Q: What does r²SCAN+U give for Sr8Cu8ClF31 in Cm, No. 8?
A: The atomic volume is 14.3 Å3/atom.

Q: What does QSGW with the vertex give for chalcopyrite LiGaTe2 in I-42d?
A: The vertex-corrected QSGW band gap is 3.08 eV and the vertex-corrected QSGW direct band gap is 3.16 eV.
As measured, LiGaTe2 (I-42d) has a band gap of 2.31 eV (chalcopyrite).

Q: What does r²SCAN give for U2ScNi9 in R3m, No. 160 (nonmagnetic calculation)?
A: The formation energy from the elements is -0.24 eV/atom.

Q: What does r²SCAN give for Tb2FeCo2 in Cmce, No. 64 (remark: 4f moments left out)?
A: The magnetization M is 0.00 Bohr magnetons per atom.